Computed values

Cl interstitial in amorphous InGaZnO4 (cooling rate 3 K/ps) (mean across sites) was studied in HISS + transition-state theory with r2SCAN prefactors (remark: a learned potential made the glass; not checked against measurements; a lower hop is often missed; one hop doesn't show how mobile it is), where its log10 of the lowest-barrier hop's rate per second (charge -1, Cl moves to another place, at 100 °C) equals -2.8, its log10 of the lowest-barrier hop's rate per second (charge -1, Cl moves to another place, at 250 °C) equals 1.7 and its log10 of the lowest-barrier hop's rate per second (charge -1, Cl moves to another place, at 400 °C) equals 4.1.